Calculated properties

Compound & Symmetry & Method & Result \\
\hline
Ti2MoAu & P4/mmm & DFT (r2SCAN) & crystallographic density D$_{x}$ 9.94 g/cm3; decomposition energy ΔE$_{d}$ (compound minus competing phases) -34 meV atom⁻¹; cohesive energy 4.98 eV per atom; DOS(E$_{F}$) 0.79 per eV per atom \\
Na2SrO2 & P-3m1 & DFT (r2SCAN) & crystallographic density D$_{x}$ 3.64 g/cm3; decomposition energy ΔE$_{d}$ (compound minus competing phases) 17 meV atom⁻¹ \\
orthorhombic ordered MgSe$_{0.8}$S$_{0.2}$ & #71 & DFT (r2SCAN) & crystallographic density D$_{x}$ 3.92 g/cm3; decomposition energy ΔE$_{d}$ (compound minus competing phases) 17 meV atom⁻¹; cohesive energy 3.66 eV per atom \\
monoclinic Rb$_{2}$B$_{2}$Se$_{7}$ & #15 & DFT (r2SCAN) & crystallographic density D$_{x}$ 3.89 g/cm3; decomposition energy ΔE$_{d}$ (compound minus competing phases) -17 meV atom⁻¹; cohesive energy 3.49 eV per atom \\